DFT results

Q: What does optB88-vdW give for ordered CdSe₀.₂Te₀.₈ (R3m) (-2.4% biaxial strain in the (0001) plane)?
A: The electron effective mass is 0.05 mₑ.

Q: What does rev-vdW-DF2 give for Sn₂ZnO₃ (P4mm)?
A: The electron effective mass is 0.92 mₑ.